First-principles data

a collision-limit estimate on PBE0-D3(BJ) predicts that the gas-phase reaction Ga(C5Me5) → Ga + C5Me5 (remark: not checked against measurements) has a common logarithm of an upper bound on the high-pressure-limit rate constant in s⁻¹ at 200 °C of -16.9, a common logarithm of an upper bound on the high-pressure-limit rate constant in s⁻¹ at 300 °C of -10.8 and a common logarithm of an upper bound on the high-pressure-limit rate constant in s⁻¹ at 400 °C of -6.5.

a collision-limit estimate on PBE0-D3(BJ) gives the gas-phase reaction SnH2F2 → SnHF2 + H (remark: not checked against measurements) a common logarithm of an upper bound on the high-pressure-limit rate constant in s⁻¹ at 200 °C of -15.3, a common logarithm of an upper bound on the high-pressure-limit rate constant in s⁻¹ at 300 °C of -9.6 and a common logarithm of an upper bound on the high-pressure-limit rate constant in s⁻¹ at 400 °C of -5.7.

a collision-limit estimate on r2SCAN-D4//PBE0-D3(BJ) gives the gas-phase reaction Se(NEtMe)2 → Se(NEtMe) + NEtMe (remark: not checked against measurements) a common logarithm of an upper bound on the high-pressure-limit rate constant in s⁻¹ at 200 °C of 4.2, a common logarithm of an upper bound on the high-pressure-limit rate constant in s⁻¹ at 300 °C of 7.1 and a common logarithm of an upper bound on the high-pressure-limit rate constant in s⁻¹ at 400 °C of 9.1.

a collision-limit estimate on ωB97M-V//PBE0-D3(BJ) predicts that the gas-phase reaction PbMe2 → PbMe + Me (remark: not checked against measurements; spin-orbit coupling is treated only roughly) has a common logarithm of an upper bound on the high-pressure-limit rate constant in s⁻¹ at 200 °C of -2.8, a common logarithm of an upper bound on the high-pressure-limit rate constant in s⁻¹ at 300 °C of 0.7 and a common logarithm of an upper bound on the high-pressure-limit rate constant in s⁻¹ at 400 °C of 3.2.